When InSbTe in Pnma, No. 62 (temperature: 600, doping: 19) is calculated with r2SCAN with spin-orbit coupling, the conductivity effective mass m*_c for 10¹⁹ cm⁻³ n-type doping at 600 K is 0.39 m₀, the power factor S²σ at optimal electron doping at 600 K for a relaxation time of 10 fs is 50.4 μW/(cm K²), the maximum n-type power factor along the best axis at 600 K (τ = 10 fs) is 75.3 μW/(cm K²), the transport effective mass at a hole density of 10¹⁹ cm⁻³ and 600 K is 0.48 m₀, the p-type power factor maximised over carrier concentration at 600 K for a 10 fs scattering time is 28.6 μW/(cm K²) and the maximum p-type power factor along the best axis at 600 K (τ = 10 fs) is 53.0 μW/(cm K²).